crystal, space group, case, method, γ_avg [J m⁻²], average isotropic surface stress (positive = tensile) [N/m]
gamma′-Ni3Al, Pm-3m, "(110) surface, ending in 2 Ni over NiAl and, on the other side, ending in NiAl over 2 Ni", r2SCAN, 2.51, 1.6